First-principles data

hexagonal La2O3, vanadium-for-lanthanum substitution, overall spin moment 3 μB when the defect charge is -1, 4 μB when it is -2, metastable arrangement when it is -1 by HSE (remark: it has rearranged away from the named sites) -> mass-weighted displacement ΔQ between the charge states (-1/-2) 2.93 amu^½ Å, largest displacement of an atom between the charge states (-1/-2) 0.26 Å
InGaZnO4 [#10], aluminum–oxygen defect pair (Al_Ga–O_i), no cation disorder, net spin moment per supercell 0 μB in charge state +2 and 1 μB in charge state +1 by DD-r²SCAN -> mass-weighted displacement ΔQ between the charge states (+2/+1) 9.02 amu^½ Å, largest displacement of an atom between the charge states (+2/+1) 0.90 Å
wurtzite ZnO, osmium-for-zinc substitution, M_tot = 1 μ_B at q = +3, M_tot = 0 μ_B at q = +2 by r²SCAN -> mass-weighted displacement ΔQ between the charge states (+3/+2) 2.26 amu^½ Å, largest displacement of an atom between the charge states (+3/+2) 0.13 Å
diamond cubic Si [#227], antimony–carbon defect pair (Sb_Si–C_i), M_tot = 0 μ_B at q = +1, M_tot = 1 μ_B at q = 0 by HSE -> mass-weighted displacement ΔQ between the charge states (+1/0) 2.00 amu^½ Å, largest displacement of an atom between the charge states (+1/0) 0.31 Å
m-HfO2, tungsten–hydrogen defect pair (W_Hf–H_i), overall spin moment 2 μB when the defect charge is +1, 1 μB when it is 0, metastable arrangement when it is +1 by r²SCAN (remark: the spin is unsure) -> mass-weighted displacement ΔQ between the charge states (+1/0) 4.52 amu^½ Å, largest displacement of an atom between the charge states (+1/0) 1.15 Å
β-Si3N4, aluminum–oxygen defect pair (Al_Si–O_N), 3-coordinate N site, mean N–Si bond length 1.73 Å, spin-only moments 0 μB (charge 0) and 1 μB (charge -1) by r²SCAN (remark: one charge is never the lowest (negative U)) -> mass-weighted displacement ΔQ between the charge states (0/-1) 5.90 amu^½ Å, largest displacement of an atom between the charge states (0/-1) 1.06 Å
diamond (C), iridium substitutional, M_tot = 0 μ_B at q = +1, M_tot = 1 μ_B at q = 0 by DD-r²SCAN -> mass-weighted displacement ΔQ between the charge states (+1/0) 1.75 amu^½ Å, largest displacement of an atom between the charge states (+1/0) 0.13 Å
4H-SiC, carbon–hydrogen defect pair (C_i–H_i), overall spin moment 1 μB when the defect charge is 0, 0 μB when it is -1, metastable arrangement when it is -1 by r²SCAN -> mass-weighted displacement ΔQ between the charge states (0/-1) 0.57 amu^½ Å, largest displacement of an atom between the charge states (0/-1) 0.05 Å